Simulation summary

Within r2SCAN, Rh in solid solution in molybdenum phosphide (space group P-6m2, no. 187) (rich limits set by the pure elements or spontaneous vacancies, ignoring other compounds) (remark: this method missed its lab check; this route is in doubt) is found to have a Mo-rich equilibrium activation enthalpy of diffusion via V_P, with its most stable site as the zero of energy of 4.42 eV and a Q (V_P mechanism, equilibrium, P-rich, from the most stable site) of 8.65 eV.